{"compound": "Mg3Zn7Al2", "space_group": "R-3m, No. 166", "method": "DFT (r2SCAN)", "Bader partial charge averaged over Mg sites [e]": 1.56, "Bader partial charge averaged over Zn sites [e]": -0.75, "Bader partial charge averaged over Al sites [e]": 0.29}
{"compound": "Cs2ReCl6", "space_group": "Fm-3m", "method": "r2SCAN+rVV10", "Bader partial charge averaged over Cs sites [e]": 0.88, "Bader partial charge averaged over Re sites [e]": 1.82, "Bader partial charge averaged over Cl sites [e]": -0.60}
{"compound": "Mo2Pd9Cu", "space_group": "P4/mmm, No. 123", "method": "DFT (r2SCAN)", "Bader partial charge averaged over Mo sites [e]": 1.05, "Bader partial charge averaged over Pd sites [e]": -0.26, "Bader partial charge averaged over Cu sites [e]": 0.24}
{"compound": "TiCo4Si2", "space_group": "P4_2/mnm, No. 136", "method": "DFT (r2SCAN)", "Bader partial charge averaged over Ti sites [e]": 1.47, "Bader partial charge averaged over Co sites [e]": -0.27, "Bader partial charge averaged over Si sites [e]": -0.19}
{"compound": "Mg3PdGa3Si2", "space_group": "P-62m", "method": "DFT (r2SCAN)", "Bader partial charge averaged over Mg sites [e]": 1.62, "Bader partial charge averaged over Pd sites [e]": -1.51, "Bader partial charge averaged over Ga sites [e]": -0.04, "Bader partial charge averaged over Si sites [e]": -1.61}
{"compound": "Nb2MoRh", "space_group": "P4/mmm, No. 123", "method": "DFT (r2SCAN)", "Bader partial charge averaged over Nb sites [e]": 0.89, "Bader partial charge averaged over Mo sites [e]": -0.54, "Bader partial charge averaged over Rh sites [e]": -1.23}
{"compound": "WNi12Sn3", "space_group": "P4/mmm, No. 123", "method": "DFT (r2SCAN)", "Bader partial charge averaged over W sites [e]": 0.83, "Bader partial charge averaged over Ni sites [e]": -0.20, "Bader partial charge averaged over Sn sites [e]": 0.54}
{"compound": "C7H6N2S3", "space_group": "P21/c", "method": "r2SCAN+rVV10", "Bader partial charge averaged over C sites [e]": -0.02, "Bader partial charge averaged over H sites [e]": 0.31, "Bader partial charge averaged over N sites [e]": -1.23, "Bader partial charge averaged over S sites [e]": 0.24}
{"compound": "Sr2BiSb2", "space_group": "Immm", "method": "r2SCAN+rVV10", "Bader partial charge averaged over Sr sites [e]": 1.39, "Bader partial charge averaged over Bi sites [e]": -0.50, "Bader partial charge averaged over Sb sites [e]": -1.14}
{"compound": "RhPtZn4Si2", "space_group": "P-6m2, No. 187", "method": "DFT (r2SCAN)", "Bader partial charge averaged over Rh sites [e]": -1.33, "Bader partial charge averaged over Pt sites [e]": -1.98, "Bader partial charge averaged over Zn sites [e]": 0.45, "Bader partial charge averaged over Si sites [e]": 0.76}
{"compound": "TaNiP", "space_group": "Pnma", "method": "DFT (r2SCAN)", "Bader partial charge averaged over Ta sites [e]": 1.29, "Bader partial charge averaged over Ni sites [e]": -0.13, "Bader partial charge averaged over P sites [e]": -1.16}
{"compound": "TlV2O6", "space_group": "C2/m, No. 12", "method": "DFT (r2SCAN)", "Bader partial charge averaged over Tl sites [e]": 1.37, "Bader partial charge averaged over V sites [e]": 2.28, "Bader partial charge averaged over O sites [e]": -0.99}
{"compound": "La3Ru2Al3", "space_group": "C2/m, No. 12", "method": "DFT (r2SCAN)", "Bader partial charge averaged over La sites [e]": 1.19, "Bader partial charge averaged over Ru sites [e]": -1.99, "Bader partial charge averaged over Al sites [e]": 0.13}
{"compound": "LaAuPb", "space_group": "P63/mmc", "method": "DFT (r2SCAN)", "Bader partial charge averaged over La sites [e]": 1.60, "Bader partial charge averaged over Au sites [e]": -1.02, "Bader partial charge averaged over Pb sites [e]": -0.58}
{"compound": "HfPd2Zn3", "space_group": "P4mm, No. 99", "method": "DFT (r2SCAN)", "Bader partial charge averaged over Hf sites [e]": 1.41, "Bader partial charge averaged over Pd sites [e]": -0.85, "Bader partial charge averaged over Zn sites [e]": 0.09}
{"compound": "RbIn3S5", "space_group": "P2/m", "method": "r2SCAN+rVV10", "Bader partial charge averaged over Rb sites [e]": 0.84, "Bader partial charge averaged over In sites [e]": 1.41, "Bader partial charge averaged over S sites [e]": -1.02}
{"compound": "beta-NaFeO2", "method": "r2SCAN+U", "Bader partial charge averaged over Na sites [e]": 0.87, "Bader partial charge averaged over Fe sites [e]": 1.78, "Bader partial charge averaged over O sites [e]": -1.33}
{"compound": "La4Ti3O12", "space_group": "P-1, No. 2", "method": "DFT (r2SCAN)", "Bader partial charge averaged over La sites [e]": 2.16, "Bader partial charge averaged over Ti sites [e]": 2.27, "Bader partial charge averaged over O sites [e]": -1.29}
{"compound": "Th2PbC", "space_group": "R-3m, No. 166", "method": "DFT (r2SCAN)", "Bader partial charge averaged over Th sites [e]": 1.58, "Bader partial charge averaged over Pb sites [e]": -0.99, "Bader partial charge averaged over C sites [e]": -2.16}
{"compound": "ZrNb3V8", "space_group": "P3m1, No. 156", "method": "DFT (r2SCAN)", "Bader partial charge averaged over Zr sites [e]": 1.13, "Bader partial charge averaged over Nb sites [e]": 0.30, "Bader partial charge averaged over V sites [e]": -0.25}
{"compound": "YIr2Ge2", "space_group": "P4/nmm, No. 129", "method": "DFT (r2SCAN)", "Bader partial charge averaged over Y sites [e]": 1.83, "Bader partial charge averaged over Ir sites [e]": -1.22, "Bader partial charge averaged over Ge sites [e]": 0.31}
{"compound": "TiV8Mo3", "space_group": "P3m1, No. 156", "method": "DFT (r2SCAN)", "Bader partial charge averaged over Ti sites [e]": 1.27, "Bader partial charge averaged over V sites [e]": 0.01, "Bader partial charge averaged over Mo sites [e]": -0.46}
{"compound": "TaSeS", "space_group": "P3m1, No. 156", "method": "r2SCAN+rVV10", "Bader partial charge averaged over Ta sites [e]": 1.84, "Bader partial charge averaged over Se sites [e]": -0.82, "Bader partial charge averaged over S sites [e]": -1.01}
{"compound": "Ba3SrSb2O9", "space_group": "P-3m1, No. 164", "method": "DFT (r2SCAN)", "Bader partial charge averaged over Ba sites [e]": 1.60, "Bader partial charge averaged over Sr sites [e]": 1.58, "Bader partial charge averaged over Sb sites [e]": 3.00, "Bader partial charge averaged over O sites [e]": -1.38}
{"compound": "BiInS2", "space_group": "C2/m", "method": "r2SCAN+rVV10", "Bader partial charge averaged over Bi sites [e]": 0.50, "Bader partial charge averaged over In sites [e]": 1.44, "Bader partial charge averaged over S sites [e]": -0.97}
{"compound": "C22H24CuN6O10", "space_group": "P-1, No. 2", "method": "r2SCAN+rVV10", "Bader partial charge averaged over N sites [e]": -1.35, "Bader partial charge averaged over H sites [e]": 0.27, "Bader partial charge averaged over Cu sites [e]": 1.22, "Bader partial charge averaged over C sites [e]": 0.59, "Bader partial charge averaged over O sites [e]": -1.26}
{"compound": "LiI7", "space_group": "P-1, No. 2", "method": "r2SCAN+rVV10", "Bader partial charge averaged over Li sites [e]": 0.90, "Bader partial charge averaged over I sites [e]": -0.13}
{"compound": "TmMo2O7F", "space_group": "P2/c", "method": "DFT (r2SCAN)", "Bader partial charge averaged over Tm sites [e]": 2.34, "Bader partial charge averaged over Mo sites [e]": 2.82, "Bader partial charge averaged over O sites [e]": -1.03, "Bader partial charge averaged over F sites [e]": -0.79}
{"compound": "KNaPaCl6", "space_group": "P-31c, No. 163", "method": "r2SCAN+rVV10", "Bader partial charge averaged over K sites [e]": 0.88, "Bader partial charge averaged over Na sites [e]": 0.88, "Bader partial charge averaged over Pa sites [e]": 2.51, "Bader partial charge averaged over Cl sites [e]": -0.71}
{"compound": "V6NiGe", "space_group": "Pm-3, No. 200", "method": "DFT (r2SCAN)", "Bader partial charge averaged over V sites [e]": 0.48, "Bader partial charge averaged over Ni sites [e]": -1.42, "Bader partial charge averaged over Ge sites [e]": -1.43}
{"compound": "Zr3PdPt2Ga2Al", "space_group": "Amm2, No. 38", "method": "DFT (r2SCAN)", "Bader partial charge averaged over Zr sites [e]": 1.74, "Bader partial charge averaged over Pd sites [e]": -1.89, "Bader partial charge averaged over Pt sites [e]": -2.35, "Bader partial charge averaged over Ga sites [e]": -0.06, "Bader partial charge averaged over Al sites [e]": 1.50}
{"compound": "MnCuZn2", "space_group": "P4/mmm, No. 123", "method": "DFT (r2SCAN)", "Bader partial charge averaged over Mn sites [e]": 0.43, "Bader partial charge averaged over Cu sites [e]": -0.19, "Bader partial charge averaged over Zn sites [e]": -0.12}